DFT results

With r2SCAN meta-GGA, we obtain for O1-nickel dioxide (started as C2/m) a calculated band gap Eg of 1.26 eV.
Calculations on Co2NiGa3 (P4/mmm) with HSE06 hybrid DFT yield a calculated band gap Eg of 0.00 eV.
Calculations on ordered MoS₀.₂₅Se₀.₇₅Te (#8) (at 6 GPa) with r2SCAN+rVV10 yield a calculated band gap Eg of 0.35 eV.
Calculations on alpha-niobium dioxide (#88) with HSE06 hybrid DFT yield a calculated band gap Eg of 1.46 eV. When it is measured, the band gap is 0.88 eV.
With HSE06 hybrid DFT, we obtain for rhombohedral dysprosium oxyfluoride a calculated band gap Eg of 0.00 eV.
With PBEsol+U, we obtain for ordered CuIn₀.₅Al₀.₅O₂ (#10) a calculated band gap Eg of 1.26 eV.
Calculations on Ga3Al5PAs7 (Pm) (-1.6% uniaxial strain along [001]) with HSE06 hybrid DFT yield a calculated band gap Eg of 1.84 eV.
With HSE06 hybrid DFT, we obtain for CoNi₃Cu₄ (#35) (remark: doubtful: the cell isn't fully relaxed) a calculated band gap Eg of 0.00 eV.
Calculations on Ti₃Al₃CN₅ (#156) with HSE06 hybrid DFT yield a calculated band gap Eg of 0.00 eV.
Calculations on Ta₃Ti₂W₃ (#71) (+0.8% uniaxial strain along [001]) with OFR2 yield a calculated band gap Eg of 0.00 eV.
With N12-SX, we obtain for AuCuBi₂O₂S₂ (#115) a calculated band gap Eg of 1.08 eV.
Calculations on tetragonal rutile stannic oxide (+0.75% shear strain between [110] and [001]) with DFT (PBEsol) (remark: doubtful: two programs disagree under PBEsol) yield a calculated band gap Eg of 1.01 eV. Experiment gives unstrained SnO2 (tetragonal, P42/mnm) a band gap of 3.6 eV.